Simulation summary

We ran ωB97X-D3(BJ) on the formation of NbCl4 and HCl from NbCl5 and a free H atom via gas-phase abstraction and found that its Hirshfeld charge q(Nb) in the first product is 0.67 e, its d(H–Cl) of the new bond in the second product is 1.28 angstrom and its H–Cl Mayer bond order in the second product (new bond) is 0.99.

When the formation of Nb(CH3)3Cl and HCl from Nb(CH3)3Cl2 and a free H atom via gas-phase abstraction is calculated with ωB97X-D3(BJ), the Hirshfeld charge q(Nb) in the first product is 0.73 e, the d(H–Cl) of the new bond in the second product is 1.28 angstrom and the H–Cl Mayer bond order in the second product (new bond) is 0.99.

We ran ωB97X-D3(BJ) on the gas-phase reaction between NbCl5 and SiCl3 yielding NbCl4 and SiCl4 by abstraction and found that its Hirshfeld charge q(Nb) in the first product is 0.67 e, its d(Si–Cl) of the new bond in the second product is 2.02 angstrom, its Si–Cl Mayer bond order in the second product (new bond) is 1.25 and its Hirshfeld charge at the Si center of the second product is 0.34 e.

When the gas-phase reaction between NbI5 and SiH3 yielding NbI4 and SiH3I by abstraction is calculated with ωB97X-D3(BJ), the Hirshfeld charge q(Nb) in the first product is 0.40 e, the d(Si–I) of the new bond in the second product is 2.42 angstrom, the Si–I Mayer bond order in the second product (new bond) is 1.14 and the Hirshfeld charge at the Si center of the second product is 0.28 e.

We ran ωB97X-D3(BJ) on the gas-phase abstraction Nb(CH3O)5 + H → Nb(CH3O)4(HCHO) + H2 and found that its Hirshfeld charge q(Nb) in the first product is 1.00 e, its H–H bond distance (new bond, second product) is 0.76 angstrom and its H–H Mayer bond order (newly formed bond, second product) is 1.00.